| crystal | space group | system | theory | remark | result |
|---|---|---|---|---|---|
| wurtzite aluminum nitride | P6_3mc, #186 | N self-interstitial (N_i), net spin moment: 1 μB for charge 0, 0 μB for charge -1 | DD-r2SCAN | such values missed their lab check | relaxation energy in charge state 0, from the equilibrium geometry of charge state -1 1.37 eV; Huang-Rhys parameter for charge state 0, from the relaxed geometry of charge state -1 31; effective phonon energy at charge 0, 0/-1 configuration coordinate 40 meV; relaxation energy in charge state -1, from the equilibrium geometry of charge state 0 1.33 eV; Huang-Rhys parameter for charge state -1, from the relaxed geometry of charge state 0 20; effective phonon energy at charge -1, 0/-1 configuration coordinate 63 meV |
| m-hafnia | - | vacancy–S complex (VO–SO), O sites: CN = 3 to Hf, d_avg = 2.08 Å, and CN = 3 to Hf, d_avg = 2.08 Å, M = 1 μB (q = +3), 0 μB (q = +2), metastable at q = +2 | HISS | it has rearranged away from the named sites; one charge is never the lowest (negative U); such values missed their lab check | relaxation energy in charge state +3, from the equilibrium geometry of charge state +2 1.13 eV; Huang-Rhys parameter for charge state +3, from the relaxed geometry of charge state +2 32; effective phonon energy at charge +3, +3/+2 configuration coordinate 30 meV; relaxation energy in charge state +2, from the equilibrium geometry of charge state +3 1.38 eV; Huang-Rhys parameter for charge state +2, from the relaxed geometry of charge state +3 38; effective phonon energy at charge +2, +3/+2 configuration coordinate 32 meV |
| diamond cubic silicon | Fd-3m, #227 | Ge–Au complex (GeSi–AuSi), total magnetic moment 3 μB for q = 0 and 2 μB for q = -1, metastable configuration at q = -1 | hybrid DFT (HSE06) | the spin is unsure; the pair isn't bound at some charges; such values missed their lab check | relaxation energy in charge state 0, from the equilibrium geometry of charge state -1 0.16 eV; Huang-Rhys parameter for charge state 0, from the relaxed geometry of charge state -1 11; effective phonon energy at charge 0, 0/-1 configuration coordinate 15 meV; relaxation energy in charge state -1, from the equilibrium geometry of charge state 0 0.15 eV; Huang-Rhys parameter for charge state -1, from the relaxed geometry of charge state 0 10; effective phonon energy at charge -1, 0/-1 configuration coordinate 14 meV |
| cubic yttria | Ia-3, #206 | Zr incorporated on the Y sublattice (ZrY), 6-fold O-coordinated Y site, mean distance 2.28 Å, total magnetic moment 1 μB for q = 0 and 0 μB for q = -1, metastable configuration for q = 0 | DFT (r2SCAN) | from an extrapolated curve; such values missed their lab check | relaxation energy in charge state -1, from the equilibrium geometry of charge state 0 0.82 eV; Huang-Rhys parameter for charge state -1, from the relaxed geometry of charge state 0 24 |
| α-quartz SiO2 | P3221 | P on Si's site next to a vacancy of Si, net spin 1 μB at charge 0 and 0 μB at charge -1, in a metastable form at charge -1 | DFT (r2SCAN) | such values missed their lab check | relaxation energy in charge state 0, from the equilibrium geometry of charge state -1 1.19 eV; relaxation energy in charge state -1, from the equilibrium geometry of charge state 0 3.52 eV |
| hafnium silicate | I4_1/amd, #141 | N incorporated on the O sublattice (NO), total magnetic moment 1 μB for q = +2 and 0 μB for q = +1, metastable configuration at q = +2 | hybrid DFT (HSE06) | one charge is never the lowest (negative U); the same atoms are lower as another defect; the spin is unsure; such values missed their lab check | relaxation energy in charge state +2, from the equilibrium geometry of charge state +1 1.30 eV; Huang-Rhys parameter for charge state +2, from the relaxed geometry of charge state +1 30; effective phonon energy at charge +2, +2/+1 configuration coordinate 37 meV; relaxation energy in charge state +1, from the equilibrium geometry of charge state +2 1.47 eV; Huang-Rhys parameter for charge state +1, from the relaxed geometry of charge state +2 32; effective phonon energy at charge +1, +2/+1 configuration coordinate 41 meV |
| monoclinic zirconium dioxide | P2_1/c, #14 | As incorporated on the O sublattice (AsO), 4-fold Zr-coordinated O site, mean distance 2.21 Å, total magnetic moment 0 μB for q = +3 and 1 μB for q = +2, metastable configuration for q = +2 | DD-r2SCAN | it has rearranged away from the named sites; one charge is never the lowest (negative U); from an extrapolated curve; such values missed their lab check | relaxation energy in charge state +2, from the equilibrium geometry of charge state +3 0.82 eV; Huang-Rhys parameter for charge state +2, from the relaxed geometry of charge state +3 17 |
| zinc-blende silicon carbide | - | Co incorporated on the Si sublattice (CoSi), net spin moment: 0 μB for charge +1, 1 μB for charge 0 | DD-r2SCAN | a lower electronic state was found; such values missed their lab check | relaxation energy in charge state +1, from the equilibrium geometry of charge state 0 0.43 eV; Huang-Rhys parameter for charge state +1, from the relaxed geometry of charge state 0 6.0; effective phonon energy at charge +1, +1/0 configuration coordinate 65 meV; relaxation energy in charge state 0, from the equilibrium geometry of charge state +1 0.41 eV; Huang-Rhys parameter for charge state 0, from the relaxed geometry of charge state +1 6.0; effective phonon energy at charge 0, +1/0 configuration coordinate 62 meV |